Formula & Symmetry & System & Theory & E_f [eV] \\
\hline
Zr2Ir3PtSi4 & P-4m2 & neutral Pt-on-Ir antisite (5-fold site), 30-atom cell, from the pure elements & PET-OMat-S (machine-learned potential) & -0.09 \\